Simulation summary

With r²SCAN+U+rVV10, we obtain for Tl2MnF5·H2O (Cmcm, orthorhombic) a rms displacement at 298 K (O, a) of 0.193 Å, a rms displacement at 298 K (O, b) of 0.148 Å, a rms displacement at 298 K (O, c) of 0.145 Å, a rms displacement at 298 K (H, a) of 0.212 Å, a rms displacement at 298 K (H, b) of 0.193 Å and a rms displacement at 298 K (H, c) of 0.173 Å.
With r²SCAN+U+rVV10, we obtain for Fe3(PO4)2·8H2O (C2/m) a rms displacement at 298 K (Fe, a) of 0.091 Å, a rms displacement at 298 K (Fe, b) of 0.096 Å, a rms displacement at 298 K (Fe, c) of 0.088 Å, a rms displacement at 298 K (H, a) of 0.181 Å, a rms displacement at 298 K (H, b) of 0.178 Å and a rms displacement at 298 K (H, c) of 0.157 Å.